Compound; System; Functional; Remark; Mean ICOHP per Cl-Hf bond, added Cl with 1 Hf neighbors [eV]; Average covalent bond order ICOBI between Cl and Hf for newly added Cl bonded to 1 Hf
hydroxylated monoclinic HfO2(001), with 7.6 bridging OH per nm², after adsorbing 0.9 HCl per nm²; 1.05 nm² cell; r2SCAN+rVV10; from a provisional projection; -3.30; 0.50